Calculated properties

Ga2B4GeP5 [Cm], close pair | PBEsol | shortest distance between the two Ge atoms: 3.203 Å